r2SCAN with HSE06 band edges + a polaron self-interaction correction run on ZnInGaO4 (indium gallium zinc oxide) (R3m), sodium incorporated on the indium sublattice, best-case growth conditions for incorporation, μ_Na = -2.34 eV and μ_In = -2.98 eV with the elemental standard states as zero (remark: not checked against measurements) finished: E_form at the VBM (q = -1) = 5.01 eV
ωB97M-V//ωB97X-D3(BJ) run on the gas-phase dissociative electron attachment e⁻ + WOS2 → WS2⁻ + O (remark: not checked against measurements) finished: thermochemical threshold Eth(0 K) = 3.77 eV
HSE06 run on wurtzite GaN (P63mc), interstitial W, net spin 1 μB at charge +3 and 2 μB at charge +2, in a metastable form at charge +3 (remark: such values missed their lab check) finished: ΔE_rel at q = +3, initial geometry q = +2 = 0.60 eV, Huang–Rhys factor for lattice relaxation after the charge-state change +2 → +3, evaluated in charge state +3 = 16, effective vibrational energy ħΩ of the charge +3 state along the +3/+2 configuration coordinate = 32 meV, ΔE_rel at q = +2, initial geometry q = +3 = 0.69 eV, Huang–Rhys factor for lattice relaxation after the charge-state change +3 → +2, evaluated in charge state +2 = 18, effective vibrational energy ħΩ of the charge +2 state along the +3/+2 configuration coordinate = 33 meV
B3LYP-D4/C-PCM with no outer waters run on C4H8NO4 monocation in an aqueous medium, singlet, protonated at amine N and carboxyl O ×2; ligand, in any protonation state: iminodiacetate finished: O–H bond length for the most positively charged H = 0.978 angstrom, zero-point energy (ZPE) = 360.2 kJ mol⁻¹
r2SCAN+rVV10 run on one Br atom on free-standing monolayer h-BN with a four-atom hole (one N and its three neighbours) whose 6 rim atoms are replaced by O, where the atom lands finished: calculated Γ–Γ electronic gap with 68 membrane atoms per supercell = 0.58 eV
r²SCAN run on AlAs (aluminum arsenide), silicon–oxygen defect pair (Si_{Al}–O_{As}), charge +1, C3v symmetry, local vibrational mode: the 3rd highest of 5, in a phonon gap finished: kinetic energy distribution (KED) fraction for the O atom in the defect = 0.57, fraction of the mode's kinetic energy on an Al atom 1.92 Å from the defect's O (largest fraction among 3 such atoms) = 0.06, KE(Al)/KE(mode) for Al at 1.92 Å from defect O (2nd highest ratio of 3 such atoms) = 0.06, KE(Al)/KE(mode) for Al at 1.92 Å from defect O (3rd highest ratio of 3 such atoms) = 0.06, angular deviation from ⟨111⟩ of the motion of the oxygen atom in the defect = 0 degrees
ωB97M-V/C-PCM//B3LYP-D4 run on the aqueous cleavage of the In-N bond of In(OH)F(H2O)-NHIn(OH)2(H2O) (a cluster model of InN) by HF2⁻, 3 further explicit waters, etchant at 1 mol/L, an alternative to the lowest path found, a path on which the metal first binds the new group (remark: this method missed its lab check; the metal has fewer neighbors than in many solids, so may react far more easily than its film; the metal may hold too few waters; ωB97M-V's barriers on metals are below measured ones; forms with a further bridge, which can be much lower, were left out) finished: Gibbs free energy of activation ΔG‡ at 25 °C for the greatest climb from the reactants or any previously reached minimum = 80.3 kJ mol⁻¹
r2SCAN on r2SCAN+rVV10 geometries run on 2H-MoSe2 (space group P63/mmc) doped with 2.0×10²¹ cm⁻³ arsenic occupying 6.25% of the selenium sites, bulk layered material, ordered neutral dopants, lattice constants fixed at pristine r2SCAN+rVV10 values, SOC neglected (remark: the same calculation in HSE06 missed its lab check) finished: optical effective mass along c of the undoped host in the rigid-band approximation at the same hole concentration = 1.53 mₑ, optical (conductivity) effective mass of holes normal to the c axis (undoped host, RBA, same carrier density) = 0.905 mₑ
HSE06 on r2SCAN geometries run on amorphous In-Ga oxide (In:Ga = 1:2), O atom (bonded to 2 Ga at 1.82 to 1.85 Å), defect-free, quenched sample 2 (remark: such values missed their lab check; a learned potential made the glass) finished: ¹⁷O quadrupolar coupling constant C_Q = 5.31 MHz
PBEsol run on wurtzite ZnO with Mg on 50% of the cation sites, stress-free, one quasi-random Zn24Mg24O48 cell (remark: the same calculation in r2SCAN+rVV10 missed its lab check) finished: ion-clamped dielectric constant perpendicular to c = 3.76, εzz^∞ (z ∥ c) = 3.85
r2SCAN+rVV10 run on amorphous SiO2 surface bearing 1.4 free OH groups per square nanometer, etch step (*O)3Si(OH) + HF(g) + HF(g) → (*O)2SiF(OH) + *OH + HF(g) (HF breaking the Si-O back bond, with a second HF as the proton's relay), surface Si with pre-reaction bonds to O of 1.62, 1.63, 1.65 and 1.66 Å, of which the 1.66 Å one breaks, lateral cell area 1.45 nm² (remark: this method missed its lab check on barriers; a higher saddle may lie on the way; a lower adsorbed state, with the proton already passed, may exist; one patch of a glass that a learned potential made; one site of one small amorphous model; the surface is metastable, as it has a lower form) finished: E(TS) − E(adsorbed reactants) = 0.96 eV
r2SCAN+rVV10 run on Cl/Si(100)-(2×1) with Cl-Si-Si-Cl dimers, etch step (*Si)2(*SiCl)SiCl + H2O(g) → (*Si)2SiCl(OH) + *SiHCl (H2O breaking the Si-Si dimer bond), 1.18 nm² surface cell (remark: its k-points omit Γ, so the gap may be too wide) finished: energy of the highest occupied state of the initial slab, referenced to vacuum = -6.21 eV, slab LUMO energy vs. vacuum before the reaction step = -4.70 eV
PBE0-D3(BJ) run on gaseous WCl(OH)5 finished: R(W-Cl), central atom-ligand = 2.430 angstrom, shortest center-to-ligand W-O distance = 1.857 angstrom, longest center-to-ligand W-O distance = 1.928 angstrom, partial charge on the central W from IAO population analysis = 2.03 e, atoms-in-molecules (AIM) charge of the central W atom = 3.19 e
HSE06 on r2SCAN geometries run on Ta2N (ditantalum nitride) (P-31m), nickel hopping between interstitial positions (remark: not checked against measurements; a hybrid on so coarse a k-mesh is unreliable in a metal) finished: migration energy in the (001) plane = 2.10 eV
transition-state theory on optB88-vdW//r2SCAN+rVV10 run on bare W(110) surface, reaction MoCp2H2 → MoH(C5H5)2* + H* (MoCp2H2 = bis(cyclopentadienyl)dihydridomolybdenum) at a full inhibitor layer of butanethiol (bound by BuSH → C4H9* + S* + ½ H2; 2.7 per nm²), 1.48 nm² supercell, gas pressure 10 Pa (remark: not checked against measurements; a spectator ligand has slipped on or left its metal; an unconfirmed saddle; assumes that the H is carried off; the inhibitors move aside, over an unknown barrier; the top may be a constrained point on the way into the layer; with estimated vibrations) finished: log10(net TOF / s⁻¹) at 150 °C, without competing reactions = 2.4, log10(net TOF / s⁻¹) at 250 °C, without competing reactions = 1.7, log10(net TOF / s⁻¹) at 350 °C, without competing reactions = 1.3
RPBE//r2SCAN+rVV10 run on uncovered monoclinic HfO2 (-111), reaction Hf(SCH3)2* + CH3SH(g) → Hf(SCH3)3* + H* (on O) at a top Hf atom (originally bonded to 6 O), 1.31 nm² surface cell (remark: not checked against measurements; a state may be metastable) finished: reaction energy of the ligand's uptake = 1.35 eV
DD-PBE0 on HSE06 geometries run on monoclinic ZrO2 (P21/c), C on O's site, charge -1, spin 1/2, on the O site with 4 Zr at a mean 2.21 Å, about C1 symmetry, nucleus: C with 4 Zr at 2.17 to 2.28 Å, part of the defect and with the most spin (remark: this charge is never the stable one) finished: A_iso(¹³C) = 21.3 MHz, ¹³C anisotropic hyperfine parameter b (A∥ = a + 2b) = 57.9 MHz, Voronoi spin population of the atom = 0.689 electrons
ωB97X-D3(BJ) run on gaseous HfClBr3⁺, doublet, cation of: tribromochlorohafnium finished: Hf–Cl distance = 2.268 angstrom, shortest distance from the central hafnium atom to a ligand bromine atom = 2.409 angstrom, longest Hf–Br distance from the central atom to a ligand = 2.529 angstrom, minimum bond angle θ(Br–Hf–Br) = 71 degrees, ∠(Br–Hf–Br)_max = 116 degrees, bond angle ∠(Br–Hf–Cl) = 116 degrees
PBEsol with a finer k-mesh on r2SCAN+rVV10 geometries run on (001)-oriented polar orthorhombic Hf0.5Zr0.5O2 (space group Pca2_1) between short-circuited (110)-oriented molybdenum electrodes, 8 cation planes thick, ordered alloy, bcc Mo strained to fit the film, abrupt single-domain model, polarization counted from cubic fluorite, with 1 O added for each outermost cation at its top interface, at the top electrode (remark: the same calculation in r2SCAN+rVV10 missed its lab check; includes any change in the interface's bonding) finished: electron barrier with polarization pointing away from the electrode minus that with it pointing toward the electrode = 0.27 eV
a collision-limit estimate on PBE0-D3(BJ) run on gas-phase reaction SiMe3(OSiH3) → SiMe2(OSiH3) + Me (remark: not checked against measurements) finished: upper limit of log10 k∞ (k∞ in s⁻¹) at 200 °C = -23.0, upper limit of log10 k∞ (k∞ in s⁻¹) at 300 °C = -15.7, upper limit of log10 k∞ (k∞ in s⁻¹) at 400 °C = -10.6
PBEsol on r2SCAN+rVV10 geometries run on TiO2 in the rutile structure with Al on 2 of the Ti sites and 1 O site left vacant in 8 formula units, lowest-energy arrangement considered, +2% biaxial epitaxial strain, (110) film, space group Cm, No. 8, ideal rutile axes ordered a ≤ b (remark: this method missed its lab check) finished: optical dielectric constant along the a axis = 5.68, ε∞ (E ∥ b) = 5.68, high-frequency relative permittivity parallel to the c axis = 6.46
rev-vdW-DF2 run on clean Si0.25Ge0.75(001)-2×1, band of the symmetric Si-H stretch of SiH3 bonded to Si (one mode per cell) at the reacting site after the step SiH4(g) → SiH3* + H* (at the two atoms of one dimer (bare Si and bare Si)), 2.5 nm² cell (remark: the product may have lower forms) finished: band position (harmonic approximation) = 2112 cm-1
CCSD(T)//ωB97X-D3(BJ) run on the gas-phase dissociation SiF(OH)2 → Si(OH)2 + F (remark: not checked against measurements) finished: 0 K bond dissociation energy = 4.54 eV
rev-vdW-DF2 run on Al(N(CH3)2)2* + CuI* → Al(N(CH3)2)2I* + Cu* on the Al-terminated θ-CuAl2(001) surface finished: copper-iodine distance in the activated complex (bond being broken) = 3.01 angstrom, r(Al···I) of the newly forming bond in the transition structure = 2.76 angstrom, rigid-slab imaginary frequency at the first-order saddle point, given as a positive number = 22 cm-1, zero-point energy correction to the forward activation energy = 0.02 eV
r2SCAN-D4//ωB97X-D3(BJ) run on gas-phase dissociation ZrCl4(NHMe2) → ZrCl3(NHMe2) + Cl (remark: not checked against measurements) finished: 0 K bond dissociation energy = 4.76 eV
HSE06 on r2SCAN geometries run on amorphous mixed oxide of indium, gallium and zinc in the atomic proportions 1:1:4, O atom (bonded to 4 Zn; to 3 Zn without the defect; 2.82 Å from the defect) at an O vacancy holding one H (charge -1; as H on metal; the missing O was bonded to 1 In and 3 Zn; nearest metals Zn at 1.6 Å, Zn at 1.8 Å, In at 2.0 Å, Zn at 2.1 Å and Zn at 3.5 Å) (remark: such values missed their lab check; a learned potential made the glass; it may ionize in a larger cell; metals trap two of the electrons, and in HSE06 such forms are almost never as stable as charge +1) finished: ¹⁷O quadrupolar coupling constant C_Q = 2.37 MHz
r2SCAN+rVV10 run on perovskite SrTiO3/BaTiO3 (111) superlattice, 3 and 1 cation planes in turn, stress-free, space group Cm, pseudocubic axes a ≤ b ≤ c (remark: not checked against measurements; omits the quantum motion that keeps real SrTiO3 non-polar) finished: avg. Ti polar shift ∥ a = 0.052 angstrom, mean polar off-centring of titanium along the b axis = 0.058 angstrom, average polar displacement of Ti along c = 0.062 angstrom
PBEsol on HSE06 geometries run on interface model of monoclinic HfO2(001) on a-SiO2, O vacancy with added 2 H (charge +2; 0.9 Å into the monoclinic HfO2 from the interface; nearest its centre are H at 1.0 Å, O at 1.8 Å and Hf at 1.9 Å) in a stack (remark: atoms' shifts narrowly missed their lab check; one small model of the interface) finished: change in initial-state O 1s binding energy caused by the defect at one atom 1.8 Å from its centre = 2.05 eV, change in initial-state Hf 4f binding energy caused by the defect at one atom 1.9 Å from its centre = 1.11 eV, change in initial-state O 1s binding energy caused by the defect at one atom 2.5 Å from its centre = 0.77 eV, change in initial-state Hf 4f binding energy caused by the defect at one atom 2.5 Å from its centre = 0.74 eV, defect-induced ΔEB(O 1s) (initial state, one atom 3.0 Å from the defect center, 3rd highest of 3 distinct values there) = 0.54 eV, initial-state O 1s BE shift due to the defect for the atom with the 2nd highest of 3 distinct values 3.0 Å from its center = 0.66 eV
scalar-relativistic r2SCAN run on pair of neutral He and Nb atoms in vacuum, lowest-energy electronic solution found finished: E_HOMO at R = 0.07 Å = -4.43 eV, E_HOMO at R = 0.1 Å = -4.41 eV, E_HOMO at R = 0.125 Å = -4.41 eV, E_HOMO at R = 0.15 Å = -4.43 eV, E_HOMO at R = 0.2 Å = -4.51 eV, E_HOMO at R = 0.25 Å = -4.56 eV
B2GP-PLYP-D3(BJ)//ωB97X-D3(BJ) run on Br atom loss from gaseous TaBr2 to form TaBr (remark: not checked against measurements; includes a large, rough spin-orbit shift; a ground state's spin is unsure; spin-contaminated) finished: 0 K bond dissociation energy = 4.56 eV
LDA run on vacancy-compensated antipolar Pbca-HfO2 (12.5 cation% La, 6.25 cation% Ti, 3.12% of O sites vacant), fully relaxed, single Hf26La4Ti2O62 SQS (remark: not checked against measurements) finished: smallest of the three pseudocubic lattice parameters = 5.024 angstrom, intermediate-length cell edge in the pseudocubic setting = 5.094 angstrom, largest pseudocubic lattice parameter = 5.189 angstrom
r2SCAN on r2SCAN+rVV10 geometries run on H-covered Ru(0001) (θ = 1 ML, fcc sites), surface Ru atom (bonded to 2 H and 9 Ru, and to 2 C of the adsorbate; 0.2 Å above the adsorbate-free surface's top heavy atom) beside reacted C2H2 (turned into C2H3 (with H from the slab, on Ru)), surface concentration Γ = 0.99 nm⁻² (remark: other products may be lower) finished: Bader effective charge of ruthenium in the ground state = 0.26 e, Bader charge of Ru with the core hole (hole charge included) = -0.07 e